Crystal  Symmetry  Case  Functional  Remark  Result
Sr2Bi2O2Se3  C2/m  Se vacancy, site 4i at 0.37 0 0.29  DD-RSH-CAM  further charges may be stable  ε(+2/0) − Ev 0.95 eV; Ec − ε(+2/0) 0.85 eV
monoclinic KHfS2F  P2_1/m, #11  vanadium replacing Hf  r2SCAN with HSE06 band edges  -  Ec − ε(−1/−2) 0.08 eV
orthorhombic ordered Hg0.25Zn0.75Se  Pmn2_1, #31  Zn self-interstitial, in the growth that favours it most  r2SCAN+rVV10 with HSE06 band edges  further charges may be stable  formation energy (EF = Eg/2) 2.21 eV
cubic SiGe(110) with a tetragonal CuGaSe2(110) overlayer  -  -  HSE  not checked against measurements  CBO (film − the substrate) -0.34 eV
orthorhombic V3Rh2Ir  Cmmm, #65  -  r²SCAN  -  EFG Vzz (Ir) 8.60 ×10²¹ V/m²; Ir-site field-gradient asymmetry parameter 0.31; Ir quadrupolar coupling magnitude 170 MHz; maximum iridium nuclear quadrupole resonance (NQR) frequency 86.1 MHz
tetragonal CuAlS2(110) on tetragonal Si3Ge(112) [diamond structure (110)]  -  -  r2SCAN+rVV10  -  interface dipole potential step -0.13 eV
monoclinic Ta2PdSe2S4  C2/m, #12  p-type carriers  HSE06 with spin–orbit coupling  -  Seebeck coefficient at room temperature and a carrier concentration of 1e+21 cm⁻³ 6 uV/K
RbCr(SO4)2  P-3  at 600 K  r2SCAN+U  -  κph 1.5 W/(m·K); lattice thermal conductivity without isotope scattering 1.5 W/(m·K); polycrystalline lattice thermal conductivity (100 nm grain size) 1.4 W/(m·K); phonon thermal diffusivity Dph 0.58 mm²/s; anharmonic phonon linewidth as a percentage of phonon frequency (weighted by heat capacity) 5.4